Calculated properties

Formula	Space group	System	Functional	Remark	E_f [eV]
Cd4Hg3ZnS8	Pm	neutral Hg vacancy (site 1 of 3), 32-atom cell, from the pure elements	BEEF-vdW	doubtful: it includes the strain energy of another functional's geometry	1.93
Sc4BiSe2	P21/m	neutral Sc vacancy (8-fold site), 28-atom cell, from the pure elements	r2SCAN+SOC	doubtful: it includes the strain energy of another functional's geometry	1.37